According to r2SCAN, Sn4Ge4SeS7 (P21) has a r²SCAN mean in-plane hole mass of 0.26 m_0.